Simulation summary

1. Ti3SnO8 (C222): rigid-ion Morse (force field) mixing energy relative to TiO2 and SnO2 in the I41/amd structure 5.001 meV atom⁻¹